Simulation summary

Within mTASK, As3Be2SbSr2 (Imm2) is found to have a theoretical difference between the minimum direct gap and the fundamental gap in mTASK of 0.03 eV.